At the DFT (PBEsol) level, a single W adatom on two layers of pseudomorphic Rh on Ir(111) (remark: the added element's arrangement is assumed) shows a distance to the nearest Rh atom (at its lowest site) of 2.28 Å, a height above the clean surface's outermost atom (at its lowest site) of 1.61 Å, a Bader charge (at its lowest site) of 0.75 e, a magnitude of its Hirshfeld spin moment (at its lowest site) of 0.00 μB and an energy in the hcp hollow less that in the fcc hollow of -0.174 eV.
At the HSE06 on r2SCAN geometries level, a Zn atom (bonded to 4 O at 1.91 to 2.12 Å) (the higher in coupling of 2 such) in amorphous GaZnO_x (Ga/Zn = 1/2) (pristine structure from quench run 7) (remark: such values missed their lab check; a learned potential made the glass) shows a quadrupole coupling C_Q of ⁶⁷Zn of 26.1 MHz.
According to DFT (r2SCAN), an O atom (bonded to 3 Ga and 1 Zn; 2.46 Å from the defect) at an O vacancy (charge 0; the missing O was bonded to 1 In, 1 Ga and 1 Zn; nearest metals Ga at 1.5 Å, In at 1.6 Å, Zn at 2.2 Å, Ga at 3.3 Å and Ga at 3.6 Å) in amorphous 1:4:1 indium-gallium-zinc oxide (remark: not checked against measurements; a learned potential made the glass; with the core hole its sign may differ) has an initial-state O 1s binding-energy shift (relative to its element's mean in the defect-free film) of 0.65 eV and an initial-state O 1s binding-energy shift (relative to the same atom without the defect) of 0.41 eV.
According to r2SCAN on HSE06 geometries, a cobalt-on-aluminum substitution (Co_Al) in wurtzite aluminum nitride (charge +1, spin 5/2, about C3v symmetry, nucleus: N with 4 Al at 1.88 to 1.91 Å, 3.08 Å from the atom with the most spin) (remark: in a test radical the isotropic part was over 25% off the all-electron value) has an isotropic ¹⁴N hyperfine coupling a of -0.27 MHz and an axial ¹⁴N hyperfine coupling b (A∥ = a + 2b) of 0.14 MHz.